SOGGA11 gives TiZr3N4 (Pmmm, orthorhombic) a mean atomic volume of 11.3 A^3/atom.